Simulation summary

Formula & Space group & System & Functional & Remark & Result \\
\hline
SnPtS & Pca2$_1$ & (100) slab, film thickness 12.2 Å & DFT-HSE06 & - & mean distance to the nearest neighbour 2.426 Å; distance between the film's outermost nuclei 10.65 Å; shortest distance between two atoms 2.338 Å \\
ZnPt$_5$Sc$_2$ & Pbam & (100) slab, film thickness 8.3 Å & DFT-r2SCAN & - & mean distance to the nearest neighbour 2.627 Å; distance between the film's outermost nuclei 7.609 Å; shortest distance between two atoms 2.547 Å \\
Hg$_2$MgTe$_3$ & Imm2 & (010) slab, film thickness 20.6 Å & DFT-HSE06 & - & mean distance to the nearest neighbour 2.798 Å; distance between the film's outermost nuclei 18.80 Å; shortest distance between two atoms 2.767 Å \\
Mn$_3$P & Cmcm & (001) slab, film thickness 3.4 Å & DFT-r2SCAN & not the ground state & mean distance to the nearest neighbour 2.405 Å; distance between the film's outermost nuclei 2.006 Å; shortest distance between two atoms 2.349 Å \\
Sn$_4$RhLa$_2$ & Amm2 & (110) slab, film thickness 8.1 Å & DFT-r2SCAN & - & mean distance to the nearest neighbour 2.820 Å; distance between the film's outermost nuclei 6.735 Å; shortest distance between two atoms 2.546 Å \\
Ga$_{10}$PdSr$_2$ & I4/mmm & (101) slab, film thickness 8.6 Å & DFT-r2SCAN & - & mean distance to the nearest neighbour 2.684 Å; distance between the film's outermost nuclei 7.987 Å; shortest distance between two atoms 2.512 Å \\
CoCaSi & P4/nmm & (100) slab, film thickness 5.8 Å & DFT-r2SCAN & - & mean distance to the nearest neighbour 2.434 Å; distance between the film's outermost nuclei 4.571 Å; shortest distance between two atoms 2.211 Å \\
AgCo$_5$Ti$_4$ & P4/mmm & (101) slab, film thickness 11.7 Å & DFT-r2SCAN & doubtful & mean distance to the nearest neighbour 2.478 Å; distance between the film's outermost nuclei 11.34 Å; shortest distance between two atoms 2.322 Å \\
AlLa$_6$Te$_2$ & P-62m & (10-10) slab, film thickness 7.5 Å & DFT-r2SCAN & - & mean distance to the nearest neighbour 3.215 Å; distance between the film's outermost nuclei 5.706 Å; shortest distance between two atoms 3.123 Å \\
Al$_3$ZnTi$_2$ & P6$_3$/mmc & (10-10) slab, film thickness 8.9 Å & DFT-r2SCAN & - & mean distance to the nearest neighbour 2.621 Å; distance between the film's outermost nuclei 7.880 Å; shortest distance between two atoms 2.401 Å \\
SnSrS$_2$ & P2$_1$/m & (010) slab, film thickness 10.4 Å & DFT-PBEsol & - & mean distance to the nearest neighbour 2.718 Å; distance between the film's outermost nuclei 8.164 Å; shortest distance between two atoms 2.453 Å \\
Co3Ni & R-3m & (11-20) surface, 4.9 Å film & DFT-r2SCAN & - & mean distance to the nearest neighbour 2.365 Å; distance between the film's outermost nuclei 3.498 Å; shortest distance between two atoms 2.352 Å \\
Sn$_3$Nb$_2$ & Cmce & (110) slab, film thickness 11.2 Å & DFT-r2SCAN & - & mean distance to the nearest neighbour 2.829 Å; distance between the film's outermost nuclei 11.55 Å; shortest distance between two atoms 2.746 Å \\
InPt$_2$Gd & - & slab cut parallel to the (10-10) plane, roughly 8 Å in thickness, outermost Gd sites occupied by Y & DFT-PBEsol & - & mean distance to the nearest neighbour 2.704 Å; height between the outermost atoms 6.195 Å; distance from a replaced site to the nearest atom of the rest of the film 2.759 Å \\
PdVTe$_4$ & Cm & atomically thin sheet, 1L & rVV10 & - & mean distance to the nearest neighbour 2.689 Å; height between the outermost atoms 3.819 Å; lattice constant a 3.826 Å; lattice constant b 6.354 Å \\
PdPt$_4$Fe & - & slab cut parallel to the (101) plane, roughly 11 Å in thickness, outermost Pt sites occupied by Ni & DFT-PBEsol & - & mean distance to the nearest neighbour 2.544 Å; height between the outermost atoms 9.097 Å; distance from a replaced site to the nearest atom of the rest of the film 2.414 Å \\